Calculated properties

H/Si(100)-(2×1) (1 ML, one H per dimer atom), surface Si atom (bonded to 3 Si, and to O of the adsorbate; 2.6 Å below the adsorbate-free surface's top heavy atom; one of 3 alike) beside reacted RuO4 (split into O2Ru (on Si) and 2 × O (on Si)), θ = 0.85 nm⁻²; r²SCAN+rVV10 (remark: other products may be lower); length of the shortest silicon–silicon bond: 2.28 angstrom; Si-Si bond length (max): 2.35 angstrom; silicon–oxygen bond distance to the adsorbate: 1.72 angstrom
bare (0001) face of ruthenium, reaction [C7H5O]* + HfCp(NMe2)3 → NMe2* + [C7H5O]Hf(C5H5)(NMe2)2* (HfCp(NMe2)3 = (cyclopentadienyl)tris(dimethylamido)hafnium) at a full inhibitor layer of benzaldehyde (bound by benzaldehyde → C7H5O* + ½ H2; 2.5 per nm²), 1.57 nm² supercell, gas pressure 10 Pa; transition-state theory on r²SCAN+rVV10 (remark: not checked against measurements; a higher saddle may lie on the way; a surface atom is drawn up, over an unknown barrier; from a constrained structure, not a true saddle; with estimated vibrations); log10 of the forward prefactor in s⁻¹ at 250 °C, with the adsorbed state as the initial state: 8.4; log k (base 10, k in s⁻¹) for the surface reaction from the adsorbed state at 250 °C: -12.3